Computed values

RPBE//rev-vdW-DF2 predicts that CH3CH2C(C)O* on Ru(10-15) (remark: the same calculation in rev-vdW-DF2 missed its lab check) has a formation energy (against CH4(g), H2O(g) and H2(g)) of 4.00 eV.

RPBE//rev-vdW-DF2 predicts that PF/RhSi(011) (MnP-type, Si-terminated, axes b < a < c) (remark: the same calculation in rev-vdW-DF2 missed its lab check) has a formation energy (against HF(g), PH3(g) and H2(g)) of -0.75 eV.

PBEsol gives a vacancy on the bcc Mo(110) surface (in a larger cell of 126 sites, ideal cut) (remark: not checked against measurements) a formation energy (against the bulk) of 1.55 eV.

RPBE//rev-vdW-DF2 predicts that CH3CH2C adsorbate on NiSi2(111), Si-terminated (remark: the same calculation in rev-vdW-DF2 missed its lab check) has a formation energy (against CH4(g) and H2(g)) of 3.95 eV.

r²SCAN+rVV10//rev-vdW-DF2 predicts that CH2OH* on Ir(111) (remark: the same calculation in rev-vdW-DF2 missed its lab check) has a formation energy (against CH4(g), H2O(g) and H2(g)) of 0.68 eV.

HSE06 predicts that interstitial F in a non-crystalline In-Ga-Zn mixed oxide (In:Ga:Zn = 2:1:3 by moles of metal) (at a site where it rests at charge -1 as a fluoride ion, with F bonded to Ga at 2.00 Å, Zn at 2.05 Å, In at 2.37 Å, Fermi level at the conduction band minimum, against ½F2) (remark: a learned potential made the glass; not checked against measurements; one site in one model) has a formation energy (charge -1) of -2.81 eV.

optB88-vdW//rev-vdW-DF2 predicts that Cu(CH3C(O)CHC(CH2)O)(acac) adsorbed on Cu(111) (acac: acetylacetonate) (remark: the same calculation in rev-vdW-DF2 missed its lab check) has a formation energy (against Cu(s), CH4(g), H2O(g) and H2(g)) of 10.15 eV.

HISS gives self-trapped holes (peroxide, charge state +2) in amorphous In-Zn-O (In:Zn = 2:1) (on atoms within a few Å of an O site at the top of the valence band, originally bonded to Zn at 1.98 Å, Zn at 1.98 Å, In at 2.09 Å, In at 2.21 Å, Fermi level at the conduction band minimum, against the perfect film) (remark: a learned potential made the glass; not checked against measurements, and a related check on crystals missed; one site in one model) a formation energy (charge +2) of 3.40 eV.

HSE06 gives an H2O impurity (one molecule, intact or as two OH) in amorphous 2:3:1 In-Ga-Zn oxide (at a site beside a void where it rests at charge 0 as two hydroxyls, with O bonded to Ga at 1.85 Å, Ga at 2.09 Å, and O bonded to Ga at 1.91 Å, Zn at 2.09 Å, Fermi level at the conduction band minimum, against water vapour) (remark: a learned potential made the glass; not checked against measurements, and a related check on crystals missed; without dispersion; one site in one model) a formation energy (charge 0) of -0.55 eV.

r²SCAN+rVV10//rev-vdW-DF2 predicts that CH3NC adsorbed on Al-terminated RuAl(100) (remark: the same calculation in rev-vdW-DF2 missed its lab check) has a formation energy (against CH4(g), NH3(g) and H2(g)) of 3.30 eV.

HISS gives F on O's site in amorphous In-Ga-Zn oxide (In:Ga:Zn = 1:3:2) (mean over sites, Fermi level at the conduction band minimum, against ½F2 and ½O2) (remark: a learned potential made the glass; not checked against measurements; some of its traps are shallow in r2SCAN, and may ionise in a larger cell) a formation energy (charge -1) of 0.33 eV.

r²SCAN gives the fluorine-on-oxygen substitutional defect in amorphous indium-gallium-zinc oxide (In:Ga:Zn molar ratio of 5:1:6) (mean over sites, Fermi level at the conduction band minimum, against ½F2 and ½O2) (remark: a learned potential made the glass; not checked against measurements; some sites trap no further electrons) a formation energy (charge +1) of -1.50 eV.

r²SCAN gives interstitial Cl in a non-crystalline In-Ga-Zn mixed oxide (In:Ga:Zn = 1:1:2 by moles of metal) (mean over sites, Fermi level at the conduction band minimum, against ½Cl2) (remark: a learned potential made the glass; not checked against measurements) a formation energy (charge -1) of -1.10 eV.

r²SCAN+rVV10//rev-vdW-DF2 predicts that CH3CH2O* on Ni(111) (remark: the same calculation in rev-vdW-DF2 missed its lab check) has a formation energy (against CH4(g), H2O(g) and H2(g)) of 0.74 eV.

r²SCAN gives interstitial F in a non-crystalline In-Ga-Zn mixed oxide (In:Ga:Zn = 1:1:4 by moles of metal) (at a site where it rests at charge -1 as a fluoride ion, with F bonded to Zn at 1.96 Å, Zn at 2.03 Å, Fermi level at the conduction band minimum, against ½F2) (remark: a learned potential made the glass; not checked against measurements; one site in one model) a formation energy (charge -1) of -3.07 eV.

r²SCAN gives interstitial O in amorphous In-Ga-Zn oxide (In:Ga:Zn = 10:1:1) (at a site where it rests at charge 0 as a peroxide ion, with O bonded to In at 2.29 Å, In at 2.37 Å, and O bonded to Zn at 2.07 Å, In at 2.18 Å, In at 2.30 Å, Fermi level at the conduction band minimum, against ½O2) (remark: a learned potential made the glass; not checked against measurements, and a related check on crystals missed; one site in one model) a formation energy (charge 0) of 0.91 eV and a formation energy (charge -2) of -0.16 eV.